TeAsI in P21/m, neutral As vacancy, 24-atom cell / DSH / calculated largest energy gap near the Fermi level: 1.189 eV / calculated highest occupied to lowest unoccupied eigenvalue gap: 0.000 eV
Y6ScInN8 in P2/m / HSE06 hybrid DFT / calculated largest energy gap near the Fermi level: 1.442 eV / calculated highest occupied to lowest unoccupied eigenvalue gap: 1.442 eV